Crystal & Symmetry & Case & Method & Result \\
\hline
monoclinic Mo$_{4}$VGe$_{3}$ & No. 15 & $\mathrm{Vac_{Mo}}^{×}$, supercell size: 32 atoms, reference: pure elements & r2SCAN meta-GGA & formation energy 1.20 eV \\
CuAl2-type diiron boride & - & $\mathrm{Ge_{Fe}}$, substitution level 1/16 & DFT (PBEsol) & density of states within about 0.4 eV of the Fermi level 0.865 states/eV per atom; spin polarisation near the Fermi level -9.74 %; net spin moment of the cell 22.86 μB; largest spin moment on one atom 1.758 μB \\